First-principles data

A surface Al atom (bonded to 9 Al, and to O of the adsorbate; level with the adsorbate-free surface's top heavy atom; one of 4 alike) beside the adsorbed product of the step O2 → O* + O* (O2 dissociates at its O-O bond) on clean Al(111) (adsorbed at an areal density of 0.91/nm²) was studied in r2SCAN+rVV10 (remark: the product may have lower forms), where its Al-Al bond length (min) equals 2.76 Å, its longest Al-Al bond distance equals 3.00 Å and its length of the Al-O bond to the adsorbed species equals 1.84 Å.